Computed values

Formula; Symmetry; Case; Method; Remark; Result
tetragonal BiOI; P4/nmm, No. 129; ε_biax = +1.6% in the (001) plane; PET-OMAD-S+D3(BJ) (machine-learned potential); -; "energy relative to the unstrained cell 4.311 meV/atom; mean in-plane stress, positive in tension 1.908 GPa"
Si2CO6; C2; +2.4% uniaxial strain along [010], other dimensions held; MACE-MPA-0 (machine-learned potential); -; "energy relative to the unstrained cell 3.278 meV/atom; uniaxial stress, positive in tension 4.041 GPa"
intermetallic PdNi₆Al; P4/mmm, No. 123; ε_biax = +1.6% in the (001) plane; PET-OMat-S (machine-learned potential); -; "energy relative to the unstrained cell 3.375 meV/atom; mean in-plane stress, positive in tension 2.788 GPa"
Sn2GeSi; Pm; -3% uniaxial strain along [001]; MACE-MPA-0 (machine-learned potential); -; "energy relative to the unstrained cell 6.063 meV/atom; uniaxial stress, positive in tension -2.301 GPa"
intermetallic MnFePtNi₉; P4mm, No. 99; ε_biax = +1% in the (110) plane; SevenNet-0 (machine-learned potential); -; "energy relative to the unstrained cell 2.083 meV/atom; mean in-plane stress, positive in tension 2.909 GPa"
PbAlS₂F; P4/mmm, No. 123; +2.25% shear deformation between [001] and [100]; DFT-PBEsol; -; "energy relative to the unstrained cell 1.450 meV/atom; shear stress 1.199 GPa"
NiSi2; Fm-3m; -2% biaxial strain in the (111) plane; SevenNet-l3i5 (machine-learned potential); -; "energy relative to the unstrained cell 3.515 meV/atom; mean in-plane stress, positive in tension -1.919 GPa"
tsumoite (BiTe); -; +4.5% shear deformation between [0001] and [1-100]; MACE-MPA-0+D3(BJ) (machine-learned potential); -; "energy relative to the unstrained cell 5.954 meV/atom; shear stress 1.246 GPa"
LaBiAl₂O₆ (lanthanum bismuth aluminum oxide); I-42m, No. 121; uniaxial strain ∥ [001]: -1.5%; SevenNet-0 (machine-learned potential); -; "energy relative to the unstrained cell 1.611 meV/atom; uniaxial stress, positive in tension -3.148 GPa"
ordered Si₀.₅Ge₀.₅; Pmma, No. 51; +3.6% uniaxial deformation along [001], cell otherwise fixed; rSCAN; doubtful: it includes the strain energy of another functional's geometry; energy relative to the unstrained cell 21.82 meV/atom
Ga7N4P3; R3m; +2% uniaxial strain along [0001]; DFT-PBEsol; -; "energy relative to the unstrained cell 3.939 meV/atom; uniaxial stress, positive in tension 4.313 GPa"
MgNi₂AgGe₂ (magnesium nickel silver germanide); Pmn2₁, No. 31; +3.38% shear deformation between [100] and [010]; PET-OMAD-S (machine-learned potential); -; "energy relative to the unstrained cell 0.481 meV/atom; shear stress 0.319 GPa"
WSSe; -; freestanding sheet, ε_biax = -0.5% in plane; DFT-PBEsol; -; "energy relative to the unstrained cell 0.848 meV/atom; mean in-plane stress, positive in tension -0.846 N/m"
Zn₂AsBr; R3m, No. 160; +2.25% uniaxial deformation along [11-20], cell otherwise fixed; DFT (r2SCAN); -; "energy relative to the unstrained cell 3.348 meV/atom; uniaxial stress, positive in tension 1.828 GPa"
intermetallic NaYBi₆; P4/mmm, No. 123; (001)-plane biaxial strain: -3%, cell clamped out of plane; DFT-PBEsol; doubtful; energy relative to the unstrained cell 19.46 meV/atom
CrSe2; P63/mmc; +2% biaxial strain in the (0001) plane, other dimensions held; rev-vdW-DF2; -; "energy relative to the unstrained cell 9.239 meV/atom; mean in-plane stress, positive in tension 3.869 GPa"
Ni3PtSi4; Pm; +2.25% shear strain between [100] and [010]; PET-MAD-S 1.6 (machine-learned potential); -; "energy relative to the unstrained cell 2.074 meV/atom; shear stress 2.333 GPa"
NiSe (nickel selenide); -; freestanding sheet, ε_biax = +1% in plane; PET-OMAD-S (machine-learned potential); -; "energy relative to the unstrained cell 0.482 meV/atom; mean in-plane stress, positive in tension 0.231 N/m"
LuScSi₂O₇; C2, No. 5; (010)-plane biaxial strain: +1.6%, cell clamped out of plane; DFT-PBEsol; -; "energy relative to the unstrained cell 6.752 meV/atom; mean in-plane stress, positive in tension 5.948 GPa"
CuPt-ordered In2AsSb; R3m; +1% biaxial strain in the (10-10) plane; DFT-PBEsol; -; "energy relative to the unstrained cell 1.616 meV/atom; mean in-plane stress, positive in tension 0.846 GPa"
In₃GaSe₃S; P3m1, No. 156; ε_biax = -1.2% in the (0001) plane; PBE+D3(BJ); -; "energy relative to the unstrained cell 2.427 meV/atom; mean in-plane stress, positive in tension -1.073 GPa"
HfZrTi₂O₈ (hafnium zirconium titanium oxide); I-4, No. 82; ε_biax = -2.4% in the (001) plane; DFT-PBE; doubtful; energy relative to the unstrained cell 18.99 meV/atom
BeGa₂O₄ (beryllium gallium oxide); P2₁/m, No. 11; (001)-plane biaxial strain: +3.6%, cell clamped out of plane; DFT (r2SCAN); -; "energy relative to the unstrained cell 30.41 meV/atom; mean in-plane stress, positive in tension 11.25 GPa"
AgCrSe₂ (silver chromium selenide); R3m, No. 160; ε_biax = +1% in the (0001) plane; CHGNet 0.3.0 (machine-learned potential); -; "energy relative to the unstrained cell 0.324 meV/atom; mean in-plane stress, positive in tension 0.244 GPa"
Au3In4Sn2; P-3m1; +0.75% uniaxial strain along [0001]; PET-OMat-S (machine-learned potential); -; "energy relative to the unstrained cell 0.153 meV/atom; uniaxial stress, positive in tension 0.267 GPa"
cubic SrTiO₃; -; +2% uniaxial deformation along [110], cell otherwise fixed; DFT (LDA); -; "energy relative to the unstrained cell 5.177 meV/atom; uniaxial stress, positive in tension 7.082 GPa"
AgCu₄As₃S₄; Pm, No. 6; ε_biax = -0.75% in the (001) plane; PET-MAD-S 1.6 (machine-learned potential); -; "energy relative to the unstrained cell 0.637 meV/atom; mean in-plane stress, positive in tension -0.707 GPa"
ordered W₀.₅Mo₀.₅Se₂; P-6m2, No. 187; ε_biax = -1.2% in the (0001) plane; PBE+D3(BJ); -; "energy relative to the unstrained cell 4.300 meV/atom; mean in-plane stress, positive in tension -2.851 GPa"
SnPb₃Se₄ (tin lead selenide); Cmmm, No. 65; ε_biax = +1.5% in the (001) plane; CHGNet 0.3.0 (machine-learned potential); -; "energy relative to the unstrained cell 1.032 meV/atom; mean in-plane stress, positive in tension 0.385 GPa"
NbAs (niobium arsenide); I4₁md, No. 109; (110)-plane biaxial strain: +2%, cell clamped out of plane; SCAN; -; "energy relative to the unstrained cell 19.04 meV/atom; mean in-plane stress, positive in tension 7.417 GPa"
intermetallic NiAu; R-3m, No. 166; (0001)-plane biaxial strain: -3%, cell clamped out of plane; EAM (force field); -; "energy relative to the unstrained cell 28.04 meV/atom; mean in-plane stress, positive in tension -11.39 GPa"
tetragonal ZrOS; P4/nmm, No. 129; uniaxial strain ∥ [110]: -1%; PET-OMAD-S (machine-learned potential); -; "energy relative to the unstrained cell 1.040 meV/atom; uniaxial stress, positive in tension -2.561 GPa"